TmN [Fm-3m] (at 600 K) was studied in DFT-r2SCAN, where its cubic anharmonicity of the forces at classical thermal amplitudes as a percentage of the harmonic term equals 16, its four-phonon percentage of the total scattering rate of heat-carrying phonons equals 21 and its wave-like tunneling share of κ_L in percent equals 2.
trigonal LaCoIrO6 [P312] (T = 600 K) was studied in r2SCAN+U, where its cubic anharmonicity of the forces at classical thermal amplitudes as a percentage of the harmonic term equals 21, its four-phonon percentage of the total scattering rate of heat-carrying phonons equals 11 and its wave-like tunneling share of κ_L in percent equals 10.